Computed values

crystal & space group & method & average volume per atom [Å^3/atom] \\
\hline
tetragonal NaLi2NbO4 & I-42m, #121 & HSE & 12.2 \\
triclinic FeThBr6 & P-1, #2 & r2SCAN+U & 32.1 \\
cubic Sr2NiRuO6 & Fm-3m, #225 & r²SCAN & 11.8 \\
Rh2Ge3Te3 & R-3 & r²SCAN & 22.7 \\
hexagonal ScMg2Ir2Ga3 & P-6m2, #187 & GGA-PBE & 17.6 \\
ScCrReB6 & Pmma & GGA-PBE & 9.1 \\
orthorhombic Cu2ZnAl3 & Cmcm, #63 & r²SCAN & 14.3 \\
tetragonal LiTlF4 & I4_1/a, #88 & r²SCAN & 11.8 \\